Simulation summary

When a single Hf self-diffusion hop by the vacancy mechanism in Al3Hf (I4/mmm, tetragonal) (3.92 Å hop along (0, -1, 0) in fractional coordinates, D0_22 phase) is calculated with RPBE (remark: not checked against measurements; may depend on the cell's size; another atom leaves its site on the way), the migration barrier is 3.77 eV.